DFT results

- NaIrCl4 [C2/m]: HSE06 hybrid DFT computed E$_{g}$ 3.04 eV
- orthorhombic K$_{2}$Te$_{2}$O$_{7}$ [Imma, orthorhombic]: r2SCAN meta-GGA computed E$_{g}$ 1.21 eV
- monoclinic Y$_{4}$Mg$_{3}$Cu$_{2}$ [C2/m, monoclinic]: r2SCAN meta-GGA computed E$_{g}$ 0.00 eV
- monoclinic Ba$_{3}$YTe$_{4}$ [P2/c, monoclinic]: HSE06 hybrid DFT computed E$_{g}$ 0.00 eV